Bi2Se3 on GeSe by r2SCAN+rVV10 with HSE06 band edges (remark: unreliable, as it has next to no gap; this method failed a lab check: barrier for holes) -> VBO (GeSe − Bi₂Se₃) 1.217 eV
MoO3 on ZrNCl by r2SCAN+rVV10 with HSE06 band edges (remark: unreliable, as it has next to no gap; this method failed a lab check: barrier for holes) -> VBO (ZrNCl − MoO₃) 2.219 eV
MoSeTe/MoSe₂ bilayer by r2SCAN+rVV10 with HSE06 band edges (remark: this method failed a lab check: barrier for holes) -> VBO (MoSe₂ − MoSeTe) -0.567 eV
SnS₂/BiOI bilayer by r2SCAN+rVV10 with HSE06 band edges (remark: this method failed a lab check: barrier for holes) -> VBO (BiOI − SnS₂) 0.579 eV